1. Y8Sb3PTe4 in R-3m, Pb substituting for Sb, 1 in 6: r²SCAN electronic DOS in a window of about ±0.4 eV centered on the Fermi energy 0.372 states/eV per atom
2. Mg2La8In intermetallic in C2/m, no. 12: r²SCAN+SOC electronic DOS in a window of about ±0.4 eV centered on the Fermi energy 1.077 states/eV per atom
3. hafnium tantalum tin selenide (HfTa2SnSe8) in P2/m, no. 10, neutral v_{Ta}, 36-atom cell: HISS electronic DOS in a window of about ±0.4 eV centered on the Fermi energy 0.107 states/eV per atom
4. BiLa4Sb3 in I4/mmm, no. 139: MGGAC (remark: doubtful: the average over energy may be far from the value at the Fermi level itself, and can even change the other way) electronic DOS in a window of about ±0.4 eV centered on the Fermi energy 0.092 states/eV per atom
5. Mg3Pd2Ag3 in P-62m, Cd substituting for Mg, 1 in 9: PBEsol electronic DOS in a window of about ±0.4 eV centered on the Fermi energy 0.320 states/eV per atom
6. hafnium germanide (Hf2Ge) in I4/mcm, no. 140, Ni_{Ge}, 1 in 8: r²SCAN electronic DOS in a window of about ±0.4 eV centered on the Fermi energy 0.620 states/eV per atom
7. Co4Ge3Mn8Si in P-43m, no. 215: r²SCAN electronic DOS in a window of about ±0.4 eV centered on the Fermi energy 0.620 states/eV per atom, degree of spin polarisation around E_F -39.51 %, largest local magnetic moment (spin contribution) 3.755 μB
8. magnesium lanthanum nickel germanide (MgLa2Ni4Ge3) in P-4m2, no. 115, neutral v_{Ge} (4-fold site), 30-atom cell: HSE06 electronic DOS in a window of about ±0.4 eV centered on the Fermi energy 0.539 states/eV per atom
9. magnesium rhodium nickel carbide (MgRh2NiC) in P4/mmm, no. 123, Ag_{Rh}, 1 in 12: HSE03 electronic DOS in a window of about ±0.4 eV centered on the Fermi energy 0.281 states/eV per atom
10. MgYIr4 in F-43m, Pt substituting for Ir, 3.12% Pt: r²SCAN electronic DOS in a window of about ±0.4 eV centered on the Fermi energy 0.758 states/eV per atom
11. HfCuZn intermetallic in P31m, no. 157, Mg_{Zn}, 1 in 9: LDA electronic DOS in a window of about ±0.4 eV centered on the Fermi energy 0.664 states/eV per atom
12. Li2MgIr intermetallic in P-43m, no. 215, Cd_{Mg} (next to 4 Ir, 4 Li and 6 Mg), 1 in 8: HSE06 electronic DOS in a window of about ±0.4 eV centered on the Fermi energy 0.259 states/eV per atom